Computed values

[AM05] HfSbTe (Immm): electronic density of states near the Fermi level (within about 0.2 eV) = 0.169 states/eV per atom
[DFT (r2SCAN)] ScHfGe4 (010) (Amm2), t_film = 5.7 Å (remark: doubtful: the cells may differ in a second way, such as a distortion that only some of them made, so their differences needn't come from the stated change): electronic density of states near the Fermi level (within about 0.2 eV) = 0.689 states/eV per atom
[vdW-DF3-opt2] Zr4PdAu (110) (P4/mmm), t_film = 9.3 Å: electronic density of states near the Fermi level (within about 0.2 eV) = 1.261 states/eV per atom
[hybrid DFT (HSE06)] Ni2CuAl4 (11-20) (R3m), t_film = 6.9 Å: electronic density of states near the Fermi level (within about 0.2 eV) = 0.366 states/eV per atom
[hybrid DFT (HSE06)] V4AgTe8 (001) (F-43m), t_film = 5.4 Å: electronic density of states near the Fermi level (within about 0.2 eV) = 0.318 states/eV per atom, spin polarisation of the electronic states near the Fermi level = 28.28 %, largest atomic spin magnetic moment = 2.189 μ_B
[DFT (PBEsol)] SrRu2Ge2 (I4/mmm), (100) surface, 4.3 Å film: electronic density of states near the Fermi level (within about 0.2 eV) = 1.052 states/eV per atom
[BLYP] LaZn2GaGe (010) (Imm2), t_film = 8.6 Å (remark: doubtful): electronic density of states near the Fermi level (within about 0.2 eV) = 0.529 states/eV per atom
[r2SCAN+SOC] HfZr3S6 (C2/m): electronic density of states near the Fermi level (within about 0.2 eV) = 0.460 states/eV per atom